Computed values

With r²SCAN + spin-orbit coupling, we obtain for electrons in α-MoSi2 [I4/mmm] (remark: The undoped crystal's own electrons and holes change the coefficient by 10 μV/K or more up to 10²¹ per cm³ at 300 K, up to 10²¹ at 600 K and up to 10²¹ at 900 K, and the second set's often at heavier doping and lower temperature too. Those values hang on the overlap, and on giving electrons and holes the same relaxation time. HSE06 gives these bands no gap) a S (900 K, doping 1e+18 cm⁻³) of 0 μV/K, a S (900 K, doping 1e+19 cm⁻³) of 0 μV/K, a S (900 K, doping 1e+20 cm⁻³) of 0 μV/K and a S (900 K, doping 1e+21 cm⁻³) of -8 μV/K.
With DFT (r2SCAN), we obtain for SrB<sub>2</sub>O<sub>4</sub> [Pbcn, orthorhombic] an ω<sub>LO</sub>,max of 1586 cm^-1.
Calculations on CB electrons in C<sub>6</sub>H<sub>15</sub>NO<sub>8</sub> [P2<sub>1</sub>, monoclinic] with HSE06 + spin-orbit coupling (remark: The electrons are so heavy that they may hop rather than move in bands, which the calculation assumes) yield a maximum power factor per unit relaxation time (PF/τ) at room temperature of 5.8 ×10¹⁰ W/(m K² s), a maximum power factor per unit relaxation time (PF/τ) at 600 K of 5.7 ×10¹⁰ W/(m K² s) and a maximum power factor per unit relaxation time (PF/τ) at 900 K of 4.6 ×10¹⁰ W/(m K² s).
Calculations on MgB<sub>7</sub> [Imma, orthorhombic] with r²SCAN + spin-orbit coupling yield a thermoelectric power of the undoped crystal at 900 K of -328 μV/K.
Calculations on V<sub>3</sub>WP<sub>6</sub>O<sub>24</sub> [P1, triclinic] with r²SCAN+U and HSE06 yield a low-frequency dielectric constant of 13.5.
With DFT (r2SCAN), we obtain for AlGa<sub>7</sub>As<sub>8</sub> [F-43m, cubic] a wavenumber of the most intense Raman band of 262 cm^-1, a % of total integrated Raman intensity in the dominant peak of 85, a Raman scattering efficiency S of the strongest mode of 3500 ×10⁻⁹ per cm per sr, a Raman scattering efficiency integrated over the whole spectrum of 4200 ×10⁻⁹ per cm per sr and an average ion-clamped dielectric constant of 11.12.
Calculations on CB electrons in Hf<sub>3</sub>Ba<sub>2</sub>O<sub>8</sub> [C2/m, monoclinic] with HSE06 + spin-orbit coupling yield a S (300 K, doping 1e+18 cm⁻³) of -467 μV/K, a S (300 K, doping 1e+19 cm⁻³) of -274 μV/K, a S (300 K, doping 1e+20 cm⁻³) of -126 μV/K and a S (300 K, doping 1e+21 cm⁻³) of -56 μV/K.
Calculations on CB electrons in ZnCd<sub>2</sub>MgTe<sub>4</sub> [I-4, tetragonal] with HSE06 + spin-orbit coupling yield a S (600 K, doping 1e+18 cm⁻³) of -327 μV/K, a S (600 K, doping 1e+19 cm⁻³) of -148 μV/K and a S (600 K, doping 1e+20 cm⁻³) of -51 μV/K.
Calculations on In<sub>2</sub>TeS<sub>2</sub> [I4<sub>1</sub>md, tetragonal] (at 300 K) with r²SCAN+rVV10 yield a phononic part of the thermal conductivity of 1.8 W m⁻¹ K⁻¹, a k<sub>L</sub> (no isotope scattering) of 1.8 W m⁻¹ K⁻¹, a κ<sub>lat</sub> (grain size 100 nm) of 1.1 W m⁻¹ K⁻¹, a lattice thermal diffusivity (D<sub>lat</sub>) of 1.4 mm²/s, an isochoric volumetric heat capacity of 1.24 MJ/(m³ K) and a heat-capacity-weighted anharmonic phonon linewidth as a percentage of frequency of 1.9.
With HSE06 + spin-orbit coupling, we obtain for CB electrons in BeBaF<sub>4</sub> [Pnma, orthorhombic] a S (300 K, doping 1e+18 cm⁻³) of -410 μV/K, a S (300 K, doping 1e+19 cm⁻³) of -219 μV/K and a S (300 K, doping 1e+20 cm⁻³) of -72 μV/K.
With DFT (r2SCAN), we obtain for MoYN<sub>3</sub> [P2<sub>1</sub>/m, monoclinic] (at 600 K) a phononic part of the thermal conductivity of 7.0 W m⁻¹ K⁻¹, a k<sub>L</sub> (no isotope scattering) of 7.0 W m⁻¹ K⁻¹, a κ<sub>lat</sub> (grain size 100 nm) of 4.9 W m⁻¹ K⁻¹, a lattice thermal diffusivity (D<sub>lat</sub>) of 2.9 mm²/s, an isochoric volumetric heat capacity of 2.45 MJ/(m³ K) and a heat-capacity-weighted anharmonic phonon linewidth as a percentage of frequency of 3.0.
Calculations on B-phase VO<sub>2</sub> with DFT-PBEsol yield an electronic mean free path λ at room temperature weighted by contribution to the current of 0.99 nm and a current polarization (j<sub>maj</sub> − j<sub>min</sub>)/(j<sub>maj</sub> + j<sub>min</sub>) of 100 %.
With HSE06 + spin-orbit coupling, we obtain for hole carriers in sanbornite (BaSi<sub>2</sub>O<sub>5</sub>) (remark: The holes are so heavy that they may hop rather than move in bands, which the calculation assumes) a S (300 K, doping 1e+18 cm⁻³) of 744 μV/K, a S (300 K, doping 1e+19 cm⁻³) of 546 μV/K, a S (300 K, doping 1e+20 cm⁻³) of 349 μV/K and a S (300 K, doping 1e+21 cm⁻³) of 162 μV/K.
With DFT (r2SCAN), we obtain for SrGe<sub>2</sub>B<sub>2</sub>O<sub>8</sub> [Pnma, orthorhombic] a max. phonon frequency of 1138 cm^-1, a highest LO phonon frequency at Γ of 1138 cm^-1, a centroid of the phonon DOS of 507 cm^-1, a T<sub>D</sub> derived from the average phonon frequency of 972 K, a width of the largest phonon bandgap of 45 cm^-1 and a zero-point energy of 94.2 meV atom⁻¹.
Calculations on the O 1s core level of SrTa4O11 [P6322] (reference: IrO2, in space group 136) with DFT (r2SCAN) yield a binding energy E<sub>B</sub> (E<sub>VBM</sub> = 0) of 527.81 eV, a core-level shift of -2.19 eV, an initial-state component of the XPS chemical shift of -3.65 eV and a relaxation contribution to the binding energy shift of 1.46 eV.
Calculations on Cu2GaAlS4 [I-42m] with DFT (r2SCAN) yield a maximum e<sub>33</sub> over all directions of 0.09 C/m², a maximum d<sub>33</sub> over all directions of 0.8 pC/N, a largest shear piezoelectric modulus d of 1.7 pC/N, a magnitude of d<sub>h</sub> of 0.0 pC/N, an effective g<sub>33</sub> along the optimum direction of 10.8 mV m/N and a maximum k_t² of 0.1 %.